Calculated properties

Task: estimate the GGA-PBEsol result for Ag2GeTe3 (space group Cm, no. 8).
Answer: near-Fermi-level density of states (DOS, window half-width ≈ 0.4 eV) 0.285 states/eV per atom

Task: estimate the optB88-vdW result for a neutral vacancy on the Zr sublattice (VZr) in intermetallic Zr2AgAl2 (space group P4/mbm, no. 127) (40 atoms per supercell, pure elements as reference) (remark: doubtful: it includes the strain energy of another functional's geometry).
Answer: energy of formation 2.7 eV

Q: What does PET-MAD-S 1.6 (machine-learned potential) give for CuPt-ordered InP0.5As0.5 (space group R3m, no. 160)?
A: The ΔEf is -0.4 eV per atom.

Task: estimate the GGA-PBEsol result for a neutral vacancy on the Mo sublattice (VMo) (site 3 of 3) in ordered W0.5Mo1.5N (space group P-4m2, no. 115) (24-atom supercell).
Answer: near-Fermi-level density of states (DOS, window half-width ≈ 0.4 eV) 0.558 states/eV per atom

Task: estimate the PBEsol+SOC result for Ga-site W (WGa) in alpha-silver gallium oxide (1 in every 7 substituted) (remark: doubtful: the moment doesn't fit the electron count, so bands are partly filled on this k-mesh).
Answer: net μ_spin per cell 2.1 Bohr magnetons, largest local magnetic moment (spin contribution) 1.421 Bohr magnetons and largest absolute orbital contribution to an atom's magnetic moment 0.364 Bohr magnetons

Task: estimate the HSE result for Zn substituting for Pt (site 1 of 4) in WPt9In2 (space group P4/mmm) (11.1% Zn).
Answer: near-Fermi-level density of states (DOS, window half-width ≈ 0.4 eV) 0.474 states/eV per atom

Q: What does LDA give for the (11-20) face of ordered Mg0.25Cd0.75S0.25Te0.75 (space group R3m, no. 160) (4.5 Å thick film) (remark: doubtful: it includes the strain energy of another functional's geometry)?
A: The surface energy σ is 0.4 J m⁻².

Q: What does MACE-MPA-0 (machine-learned potential) give for Ca2Cu2AsSb (space group P-6m2)?
A: The frequency of the lowest Γ-point optical mode (negative values denote imaginary frequencies) is 55.21 cm-1.